1. tetragonal Zn3GeSb4 [I-42m], Ge_Zn^{0} (site 1 of 2), 32 atoms per supercell, pure elements as reference: DFT (PBEsol) defect formation energy -0.42 eV
2. rhombohedral IrKS2(11-20) [R3m], 16.6 Å thin film: DFT (PBEsol) E_vac − E_CBM 2.96 eV
3. tetragonal LaCaBa(100) [P4/nmm], 5.9 Å thin film: DFT (PBEsol) calculated energy band gap 0.00 eV
4. La5NS4 [R-3m]: DFT (r2SCAN) a-axis lattice constant 4.031 Å, c 51.12 Å, crystallographic density Dx 5.794 g/cm3, mean nearest-neighbour distance 2.854 Å, minimum nearest-neighbour distance 2.703 Å